A neutral Cd-site vacancy (site 1 of 2) in CdTe$_{3}$Zn$_{2}$ [Cm] (vs. pure elements, 36 atoms/cell) was studied in RPBE (remark: doubtful: it includes the strain energy of another functional's geometry), where its formation energy equals 1.72 eV.

Within rev-vdW-DF2, I substituting for S (next to 3 Zr) in HfZrS4 [P-3m1] (1 in 16) is found to have a lattice constant a of 3.634 Å, a lattice constant c of 12.01 Å, a mean distance from the doped site to its 3 nearest neighbours of 2.953 Å and a change in volume per atom of 3.289 %.

Ge$_{2}$HfO$_{16}$Si$_{2}$Sn$_{3}$ [C2] was studied in SevenNet-l3i5 (machine-learned potential), where its volume equals 10.4 Å³/atom.

ordered Ba$_{0.5}$Sr$_{0.5}$Zr$_{0.5}$Ti$_{0.5}$O$_{3}$ [F$\bar{4}$3m] was studied in r2SCAN, where its formation energy equals -3.50 eV/atom.

Within PBEsol, a (001) film of GeIr (t ≈ 9 Å, outermost Ge atoms replaced with Pb) is found to have a density of states within about 0.2 eV of the Fermi level of 0.585 states/eV per atom.

Within PBE, the (11-20) surface of Ba2PCl [R-3m] (6.9 Å film) (remark: doubtful: it includes the strain energy of another functional's geometry) is found to have a surface energy of 0.62 J/m2.

A neutral Te-site vacancy in STeW [P$\bar{6}$m2] (vs. pure elements, 24 atoms/cell) was studied in PBE (remark: doubtful: it includes the strain energy of another functional's geometry), where its formation energy equals 0.99 eV.

Within PBE+D3(BJ), a sheet of PbO [Pmn21] (2 layers) is found to have an electron affinity of 2.53 eV.

A neutral P antisite on the As site (site 1 of 2) in ordered In$_{0.6}$Ga$_{0.4}$P$_{0.6}$As$_{0.4}$ [Cm] (vs. pure elements, 30 atoms/cell) was studied in PBE, where its formation energy equals -0.10 eV.

Within r2SCAN, a substitutional Hg impurity at the B site in boron thiophosphate [I$\bar{4}$] (1 of 5 replaced) is found to have a lattice constant a of 5.378 Å, a lattice constant c of 8.390 Å, a mean distance from the doped site to its 4 nearest neighbours of 2.475 Å and a change in volume per atom of 6.085 %.

Within r2SCAN+rVV10, a neutral B interstitial in rock-salt HfN [Fm-3m] (54-atom cell) is found to have a density of states within about 0.4 eV of the Fermi level of 0.250 states/eV per atom.

Within PBE+D3(BJ), a substitutional Br impurity at the S site in SSe$_{3}$SnZr [P3m1] (1 of 4 replaced) is found to have a substitution energy of 0.06 eV.

Within revTPSS, cadmium indium selenide(101) [I$\bar{4}$2m] (5.3-Å-thick slab) (remark: doubtful: it includes the strain energy of another functional's geometry) is found to have a surface energy of 0.39 J/m2.

O$_{3}$SbTi(11$\bar{2}$0) [R3m] (8.5-Å-thick slab) was studied in PBEsol, where its density of states within about 0.2 eV of the Fermi level equals 0.502 states/eV per atom, its spin polarisation near the Fermi level equals 13.65 % and its largest spin moment on one atom equals 0.368 μB.

CoPd(10$\bar{1}$0) [P$\bar{3}$m1] (6.8-Å-thick slab) was studied in LDA, where its mean distance to the nearest neighbour equals 2.436 Å, its distance between the film's outermost nuclei equals 5.339 Å and its shortest distance between two atoms equals 2.330 Å.

A sheet of S$_{3}$Se$_{3}$Sn$_{2}$Ti [R3] (2-layer) was studied in r2SCAN+D3(BJ), where its calculated smallest direct gap equals 0.748 eV.